- Ba3ZnS4 (No. 167): MACE-MPA-0 (machine-learned potential) energy of formation -1.74 eV per atom
- Zr2TaSb (No. 123): r²SCAN energy of formation -0.39 eV per atom
- CsNbCl6 (No. 216): GGA-PBEsol energy of formation -1.58 eV per atom
- W4Pd5Pt3 (No. 5): r²SCAN energy of formation -0.18 eV per atom